| compound | symmetry | functional | result |
|---|---|---|---|
| Sr2Cu2CoO2Se2 | I4/mmm | DFT (r2SCAN) | root-mean-square displacement of Sr along one axis at 298 K 0.089 angstrom; root-mean-square displacement of Cu along one axis at 298 K 0.152 angstrom; root-mean-square displacement of Co along one axis at 298 K 0.102 angstrom; root-mean-square displacement of O along one axis at 298 K 0.097 angstrom; root-mean-square displacement of Se along one axis at 298 K 0.102 angstrom |
| CuWO4 | P-1 | DFT (r2SCAN) | root-mean-square displacement of Cu along one axis at 298 K 0.083 angstrom; root-mean-square displacement of W along one axis at 298 K 0.071 angstrom; root-mean-square displacement of O along one axis at 298 K 0.093 angstrom |
| ScWMoO6 | P-31c, #163 | r²SCAN+U | root-mean-square displacement of Sc along one axis at 298 K 0.072 angstrom; root-mean-square displacement of W along one axis at 298 K 0.055 angstrom; root-mean-square displacement of Mo along one axis at 298 K 0.054 angstrom; root-mean-square displacement of O along one axis at 298 K 0.072 angstrom |
| Th2S3-type Ti2O3 | Pnma, #62 | r²SCAN+U | root-mean-square displacement of Ti along one axis at 298 K 0.055 angstrom; root-mean-square displacement of O along one axis at 298 K 0.062 angstrom |
| Ni | Fm-3m | DFT (r2SCAN) | root-mean-square displacement of Ni along one axis at 298 K 0.063 angstrom |
| CsCd(NO2)3 | R3 | DFT (r2SCAN) | root-mean-square displacement of Cs along one axis at 298 K 0.138 angstrom; root-mean-square displacement of Cd along one axis at 298 K 0.120 angstrom; root-mean-square displacement of N along one axis at 298 K 0.133 angstrom; root-mean-square displacement of O along one axis at 298 K 0.164 angstrom |
| Rb4MgF6 | R-3c, #167 | DFT (r2SCAN) | root-mean-square displacement of Rb along one axis at 298 K 0.138 angstrom; root-mean-square displacement of Mg along one axis at 298 K 0.102 angstrom; root-mean-square displacement of F along one axis at 298 K 0.127 angstrom |
| SrCo6O11 | P63/mmc | r²SCAN+U | root-mean-square displacement of Sr along one axis at 298 K 0.077 angstrom; root-mean-square displacement of Co along one axis at 298 K 0.054 angstrom; root-mean-square displacement of O along one axis at 298 K 0.065 angstrom |
| cristobalite-type BAsO4 | - | DFT (r2SCAN) | root-mean-square displacement of B along one axis at 298 K 0.075 angstrom; root-mean-square displacement of As along one axis at 298 K 0.067 angstrom; root-mean-square displacement of O along one axis at 298 K 0.087 angstrom |
| InMoSbO6 | P42nm, #102 | DFT (r2SCAN) | root-mean-square displacement of In along one axis at 298 K 0.062 angstrom; root-mean-square displacement of Mo along one axis at 298 K 0.055 angstrom; root-mean-square displacement of Sb along one axis at 298 K 0.054 angstrom; root-mean-square displacement of O along one axis at 298 K 0.076 angstrom |
| NiGaAlO4 | Imma, #74 | r²SCAN+U | root-mean-square displacement of Ni along one axis at 298 K 0.058 angstrom; root-mean-square displacement of Ga along one axis at 298 K 0.056 angstrom; root-mean-square displacement of Al along one axis at 298 K 0.059 angstrom; root-mean-square displacement of O along one axis at 298 K 0.063 angstrom |
| pyrochlore Y2Ti2O7 | Fd-3m, #227 | DFT (r2SCAN) | root-mean-square displacement of Y along one axis at 298 K 0.103 angstrom; root-mean-square displacement of Ti along one axis at 298 K 0.099 angstrom; root-mean-square displacement of O along one axis at 298 K 0.076 angstrom |